We ran r2SCAN on AuGa2LaRu in P4/nmm and found that its cell volume per atom is 20.0 Å3/atom.
When BaCa3Sb4Sn2 in C2 is calculated with r2SCAN, the cell volume per atom is 31.4 Å3/atom.
When O4PdTc in P21/c (+1.5% biaxial strain in the (001) plane) is calculated with PBEsol, the cell volume per atom is 11.0 Å3/atom.
We ran optPBE-vdW on NiPt in Pmmn (+2% uniaxial strain along [001]) and found that its cell volume per atom is 13.7 Å3/atom.
We ran r2SCAN on Pt5Yb in P6/mmm (+1.6% uniaxial strain along [0001]) and found that its cell volume per atom is 18.0 Å3/atom.
We ran r2SCAN-L on FePt4Pd3 in I4/mmm and found that its cell volume per atom is 15.2 Å3/atom.
When Cl6NO2V in Cmmm is calculated with HSE06+D3, the cell volume per atom is 22.6 Å3/atom.
We ran r2SCAN on CoSiTa in P-42m and found that its cell volume per atom is 15.0 Å3/atom.
We ran r2SCAN on AgGe2Te3 in C2/c (+1% biaxial strain in the (010) plane) and found that its cell volume per atom is 25.9 Å3/atom.
We ran MS-PBEl on Ag3Zn in Pm-3m and found that its cell volume per atom is 16.4 Å3/atom.
When Ag2S3 in R-3m (at 5 GPa) is calculated with r2SCAN+D3(BJ), the cell volume per atom is 16.7 Å3/atom.
We ran PBEsol on Al5Ga3N8 in C222 (-0.75% uniaxial strain along [100]) and found that its cell volume per atom is 8.7 Å3/atom.
We ran HSE06 on Ag2BiIn5Ni2 in P3m1 (+1.5% biaxial strain in the (0001) plane) and found that its cell volume per atom is 21.4 Å3/atom.
When Ag2SeSrTe in P3m1 (-1.5% biaxial strain in the (10-10) plane) is calculated with PBEsol, the cell volume per atom is 25.4 Å3/atom.
We ran SevenNet-0 (machine-learned potential) on CaN6 in Fddd (-1.2% biaxial strain in the (100) plane) and found that its cell volume per atom is 13.5 Å3/atom.
We ran r2SCAN on CFe2Ge2LaY in Cm (+0.5% uniaxial strain along [100]) and found that its cell volume per atom is 17.2 Å3/atom.
We ran MACE-MPA-0 (machine-learned potential) on Ga2MgPt4Zr in Amm2 and found that its cell volume per atom is 16.9 Å3/atom.
When LiTaI6 in C2/m is calculated with PET-OMat-S+D3(BJ) (machine-learned potential), the cell volume per atom is 35.0 Å3/atom.
We ran revTPSS on Se2Sn2TiZr in P4mm and found that its cell volume per atom is 20.8 Å3/atom.
We ran PBEsol on Al11Ti5 in P4mm (+3.6% uniaxial strain along [110]) and found that its cell volume per atom is 15.9 Å3/atom.
We ran PET-MAD-S 1.6 (machine-learned potential) on Ag2SiSnTe4 in Fmm2 and found that its cell volume per atom is 32.0 Å3/atom.
When GeO4W in P4/mmm is calculated with PET-OMat-S (machine-learned potential), the cell volume per atom is 10.1 Å3/atom.
We ran MACE-MPA-0 (machine-learned potential) on RhCo2Ir2Al5 in P4/mmm and found that its cell volume per atom is 12.8 Å3/atom.
We ran MACE-MPA-0+D3(BJ) (machine-learned potential) on CSe2 in R-3c and found that its cell volume per atom is 28.6 Å3/atom.